Q: What does r2SCAN with HSE06 band edges give for Al on Mg's site in MgSnP2 (I-42d)?
A: The (+1/0) charge transition level above the VBM is 2.07 eV and the (+1/0) charge transition level below the CBM is 0.03 eV.

Task: estimate the r2SCAN with HSE06 band edges result for a nickel dopant on a copper site (Ni_Cu) in CuAgGeSe₃ (#9) (in the growth that favours it most).
Answer: defect formation energy with EF halfway between the VBM and CBM 0.62 eV

Q: What does r²SCAN give for ErB₂C₂(100) surface (#127) (terminated by B over C)?
A: The WF is 5.85 eV.

Task: estimate the r2SCAN with HSE06 band edges result for a sulfur-on-selenium antisite (S_Se) in ZnCu₂SiSe₂S₂ (#5) (in the growth that favours it most).
Answer: defect formation energy with EF halfway between the VBM and CBM 0.03 eV

Task: estimate the RPA+ on r2SCAN's orbitals result for V_P-mediated Se_P diffusion in indium(III) phosphide (zinc-blende, charge state 0) (remark: r2SCAN's gap at that k-point is only 0.40 eV in one structure, and the RPA is unsure at small gaps; this method missed its lab check).
Answer: 3D migration barrier 2.23 eV

Q: What does r2SCAN+rVV10 with HSE06 band edges give for C vacancy in C18H12Lu2O14 (P-1) (site 2i at 0.13 0.45 0.08, in equilibrium with the phases into which the crystal would decompose) (remark: further charges may be stable)?
A: The defect formation energy with EF halfway between the VBM and CBM is 1.05 eV.

Q: What does HSE give for barium trisulfide(111) surface (#18) (terminated by S over BaS, from the bulk band edges)?
A: The ionization potential (IP) is 5.05 eV.

Q: What does HSE give for bromine diffusing interstitially in boron arsenide (zinc-blende, charge state +1) (remark: this method missed its lab check)?
A: The 3D migration barrier is 1.23 eV.

Task: estimate the RPA+ on r2SCAN's orbitals result for V_O-mediated F_O diffusion in germania (α-quartz, charge state +1) (remark: this method missed its lab check).
Answer: 3D migration barrier 3.67 eV

Q: What does r²SCAN give for CdAg₂SiSeS₃(110) surface (#8) (terminated by half a plane of Se over Ag, from the bulk band edges)?
A: The ionization potential (IP) is 6.19 eV.

Task: estimate the r²SCAN result for a neutral nickel vacancy (V_Ni) in NiScP (#62) (Ni-rich).
Answer: E_form 1.07 eV

Q: What does r²SCAN give for the (0001) surface of Ca2Pt3O8 (R-3m) (ending in Ca over 3 O, from the bulk band edges)?
A: The ionization potential (IP) is 3.13 eV.

Q: What does r2SCAN with HSE06 band edges give for an oxygen vacancy (V_O) in SrBa₂SeO₆ (#225) (in the growth that favours it most) (remark: further charges may be stable)?
A: The formation energy at the VBM for charge state +2 is -2.38 eV, the formation energy at the VBM for charge state +1 is -0.20 eV and the formation energy at the VBM for charge state 0 is 2.11 eV.

Task: estimate the r2SCAN with HSE06 band edges result for a zinc dopant on a magnesium site (Zn_Mg) in magnesium cyanamide (#194).
Answer: (0/−1) charge transition level above the VBM 4.67 eV and (0/−1) charge transition level below the CBM 0.30 eV

Q: What does r²SCAN give for strontium orthogermanate(011) surface (#14) (terminated by O over O, O and Ge)?
A: The occupied surface-state energy referenced to the valence band top is 0.48 eV, the E_CBM − ESS (lowest unoccupied surface state) is 0.35 eV and the mean in-plane tensile surface stress is -0.2 N/m.

Task: estimate the r²SCAN result for Al₃PtY₃Ge₂(10-10) surface (#189) (terminated by Y over Ge).
Answer: surface energy per unit area 1.05 J/m^2

Task: estimate the DD-RSH-CAM result for Se on Zn's site in Zn4SeS3 (P-43m).
Answer: photoluminescence linewidth at 300 K for recombination of a valence-band hole with the defect in charge state -1 0.65 eV

Q: What does r²SCAN give for Al₈Cu₄Nd(101) surface (#139) (terminated by half a plane of Al over NdCu₂Al₂)?
A: The WF is 3.99 eV.

Task: estimate the PBE0 result for an oxygen divacancy (V_O–V_O) in bixbyite indium(III) oxide.
Answer: binding energy (V_O•• + V_O•• → (V_O-V_O)••••, energy cost of separating the pair) -1.18 eV and binding energy (V_O• + V_O• → (V_O-V_O)••, energy cost of separating the pair) 0.85 eV

Task: estimate the r²SCAN result for a substitutionally disordered alloy of MoₓSn₁₋ₓNi₃ (x = 0.5) (#59).
Answer: avg. NN spacing (Mo–Ni) 2.55 Å and avg. NN spacing (Sn–Ni) 2.61 Å

Q: What does HSE give for the (110) surface of scheelite-type KTcO4 (I41/a) (ending in O over O, from the bulk band edges)?
A: The ionization potential (IP) is 8.76 eV.

Q: What does HSE give for the (110) surface of SrGe2F6 (C2/m) (ending in F over Sr, from the bulk band edges)?
A: The EA is 1.21 eV.

Q: What does r²SCAN give for the (010) surface of MoP4 (C2/c) (ending in 2 P over Mo)?
A: The WF is 4.62 eV.

Task: estimate the HSE result for a random alloy of In0.9Sc0.1TaO4 (P2/c).
Answer: calculated energy band gap 5.34 eV

Q: What does PBE0 give for the yttrium–tantalum complex (Y_Hf–Ta_Hf) in ferroelectric orthorhombic hafnia?
A: The binding energy (Ta_Hf• + Y_Hf× → (Ta_Hf-Y_Hf)•, energy cost of separating the pair) is 0.13 eV, the binding energy (Ta_Hf• + Y_Hf′ → (Ta_Hf-Y_Hf)×, energy cost of separating the pair) is 0.28 eV and the binding energy (Ta_Hf× + Y_Hf′ → (Ta_Hf-Y_Hf)′, energy cost of separating the pair) is 0.13 eV.

Q: What does r2SCAN with HSE06 band edges give for a vanadium dopant on a platinum site in PtSm₂BaO₅ (#127)?
A: The N_unpaired (q = +2) is 1 and the N_unpaired (q = -2) is 1.

Q: What does r2SCAN+rVV10 with HSE06 band edges give for Sn on Bi's site in α-Mg3Bi2 (P-3m1) (in the growth that favours it most) (remark: further charges may be stable)?
A: The defect formation energy with EF halfway between the VBM and CBM is 0.39 eV.

Task: estimate the r2SCAN with HSE06 band edges result for a tin vacancy (V_Sn) in Sn₂Zn₂AsP₃ (#5) (remark: further charges may be stable).
Answer: zero-phonon energy for electron capture at a centre of charge +2 1.23 eV, relaxation energy E_rel (electron capture, initial charge +2) 0.50 eV, PL peak position for radiative electron capture by the +2 charge state 0.72 eV and luminescence band width at 300 K for capture of an electron by the defect with charge +2 0.39 eV

In the lab, NaCl (Fm-3m) shows an ionisation energy of 8.54 eV (photoelectric threshold).
Task: estimate the HSE result for the (210) surface of rock-salt NaCl (Fm-3m) (ending in NaCl over NaCl, from the bulk band edges).
Answer: ionization potential (IP) 7.61 eV

Task: estimate the r²SCAN result for Ru₄CeP₁₂(110) surface (#204) (terminated by half a plane of P over Ru₂P₂, from the bulk band edges).
Answer: EA 4.66 eV

Task: estimate the r²SCAN result for CoVSi(101) surface (#62) (terminated by VSi over V).
Answer: on-site magnetic moment μ of the outermost V atoms 1.49 Bohr magnetons

Task: estimate the r²SCAN result for the (10-11) surface of Sc4RhPt2Zn (R-3m) (ending in half a plane of Zn over Sc).
Answer: mean in-plane tensile surface stress 0.9 N/m